DFT results

Q: What does HSE06 at r2SCAN's lattice give for a pair made of H in an interstitial position and H in an interstitial position in HfZrO4 (HZO) in Pc (polar orthorhombic phase, Hf and Zr in alternate (001) planes, charge -2, C1 symmetry, local vibrational mode: the 2nd highest of 6)?
A: The harmonic wavenumber (96-site cell, one k-point) is 1583 cm-1.

Q: What does rev-vdW-DF2 give for the band of the twist of SiH2 bonded to C and Si (mixed with the antisymmetric Si-C stretch of C bonded to four Si; one mode per cell) at the reacting site after the step Si2H6(g) → Si2H5* + H* (at the two atoms of one dimer (bare Si and bare C)) on clean Si(001)-2×1 (2.4 nm² cell) (remark: the product may have lower forms)?
A: The harmonic wavenumber is 744 cm-1.

Task: estimate the rev-vdW-DF2 result for the band of the C-H stretch of CH3 bonded to two Si (the highest in wavenumber of 3 such; one mode per cell) at the reacting site after the step SiMe3(NMe2) → SiMe3* + NMe2* on bare β-Si3N4(0001) (1.5 nm² cell) (remark: such values missed their lab check in r2SCAN+rVV10; the product may have lower forms).
Answer: harmonic wavenumber 3047 cm-1

Q: What does rev-vdW-DF2 give for the band of the bend of OH bonded to Si (mixed with the motion of the slab's own bonds; the lower in wavenumber of 2 such; one mode per cell) at the reacting site before the step O-H* + SiMe3Cl → O-SiMe2Cl* + CH4 on amorphous SiO2 surface carrying 4.1 × 10¹⁴ OH/cm² (1.5 nm² surface cell) (remark: such values missed their lab check in r2SCAN+rVV10; one small patch, and a learned potential made the glass; less sure, as it couples to atoms that were held)?
A: The harmonic wavenumber is 817 cm-1.

Q: What does rev-vdW-DF2 give for the band of the symmetric B-H stretch of BH2 bonded to two Ge (one mode per cell) at the reacting site after the step BH3(g) → BH2* + H* (at the two atoms of one dimer (bare Ge and bare Ge)) on clean (2 × 1) Ge(001) surface (2.6 nm² surface cell) (remark: other bonds also changed, which the equation doesn't show; the product may have lower forms)?
A: The harmonic wavenumber is 2428 cm-1.

Q: What does DFT (PBEsol) give for the band of the skeletal bend at N bonded to two C and two Ru (mixed with the rock of CH3 bonded to N; skeletal bend at N bonded to two C, Ru and Ti; the higher in wavenumber of 2 such; 2 modes per cell) at the reacting site after the step Ti(NMe2)4 → Ti(NMe2)3* + NMe2* on pristine Ru(0001) (1.0 nm² surface cell) (remark: such values missed their lab check in r2SCAN+rVV10; the product may have lower forms)?
A: The harmonic wavenumber (intensity-weighted mean) is 505 cm-1.

Q: What does r2SCAN+rVV10 give for a gain peak (mostly the symmetric C-H stretch of CH3 bonded to Si) in the infrared difference spectrum (after less before, reacting groups only, field normal to the surface, 20 cm-1 line width) of the step SiMe3(NMe2) → SiMe3* + NMe2* on pristine Au(111) (1.2 nm² surface cell) (remark: such values missed their lab check in r2SCAN+rVV10; the real surface's full reconstruction is left out; the product may have lower forms)?
A: The harmonic wavenumber is 2999 cm-1.

Q: What does RPBE give for a pair made of substitutional W on the Mo site and substitutional N on the S site in 2H-molybdenum disulfide (2H polytype, at the measured lattice, charge 0, Cs symmetry, local vibrational mode: the highest of 3)?
A: The harmonic wavenumber is 591 cm-1.

Q: What does rev-vdW-DF2 give for the band of the bend of OH bonded to Al and Hf (the lower in wavenumber of 2 such; one mode per cell) at the reacting site after the step O-H* + Hf(NMe2)4 → O-Hf(NMe2)3* + HNMe2 on AlN(10-10) surface with each top-layer Al capped by one OH and each top-layer N by one H (0.9 nm² surface cell) (remark: the product may have lower forms; less sure, as it couples to atoms that were held)?
A: The harmonic wavenumber is 598 cm-1.

Task: estimate the rev-vdW-DF2 result for the band of the O-H stretch of hydrogen-bonded OH bonded to Ga and In (the lower in wavenumber of 2 such; one mode per cell) at the reacting site after the step O-H* + O-WF5* → (O)2WF4* + HF (earlier: WF6 binds at O-H and loses F as HF) on amorphous InGaZnO4 surface carrying 6.9 × 10¹⁴ OH/cm² (1.2 nm² surface cell) (remark: such values missed their lab check in r2SCAN+rVV10; one small patch, and a learned potential made the glass; the product may have lower forms).
Answer: harmonic wavenumber 3026 cm-1

Q: What does r2SCAN+rVV10 give for the band of the antisymmetric deformation of CH3 bonded to three Mo (the higher in wavenumber of 2 such; one mode per cell) at the reacting site after the step OMe* → O* + CH3* (earlier: OMe is adsorbed alone) on pristine Mo(110) (1.1 nm² surface cell) (remark: such values missed their lab check in r2SCAN+rVV10; the product may have lower forms)?
A: The harmonic wavenumber is 1399 cm-1 and the harmonic wavenumber with D in place of H is 1011 cm-1.

Q: What does r2SCAN meta-GGA give for O on P's site next to Si on In's site in zinc-blende InP in F-43m (charge +2, Cs symmetry, local vibrational mode: the 3rd highest of 7 found about its light atoms) (remark: the defect has a further local mode, which wasn't calculated)?
A: The harmonic wavenumber is 401 cm-1, the harmonic wavenumber (64-site cell, one k-point) is 400 cm-1, the harmonic wavenumber (¹⁸O in place of ¹⁶O at the defect's O) is 398 cm-1 and the harmonic wavenumber (³⁰Si in place of ²⁸Si at the defect's Si) is 394 cm-1.